According to revTPSS, HfZr3TiN5 in #160 has an average DOS within approximately ±0.4 eV of the Fermi level of 0.344 states/eV per atom.
At the SCAN level, Cd_Sb in cubic Ti3Sb (25% Cd) (remark: doubtful: the average over energy may be far from the value at the Fermi level itself, and can even change the other way) shows an average DOS within approximately ±0.4 eV of the Fermi level of 1.280 states/eV per atom.
At the DFT-PBEsol level, Co4NiPt3B4 in #38 (remark: doubtful: the average over energy may be far from the value at the Fermi level itself, and can even change the other way) shows an average DOS within approximately ±0.4 eV of the Fermi level of 0.790 states/eV per atom and a spin polarization ratio near the Fermi energy of -38.17 %.
At the RPBE level, In_Ga^0 in In2GaSb3 in #156 (24-atom cell) (remark: doubtful) shows an average DOS within approximately ±0.4 eV of the Fermi level of 0.030 states/eV per atom.